DFT results

GdC2 (C2/c) by PBEsol => volume 14.0 Å³/atom
In5Zn (Pmma) by r2SCAN => volume 24.7 Å³/atom
ordered Ta0.8Nb0.2C (I4/m) by HISS => volume 10.9 Å³/atom
Ti2Cr2CN3 (Cmm2), +1.5% strain applied along the [001] axis by PBEsol => volume 9.0 Å³/atom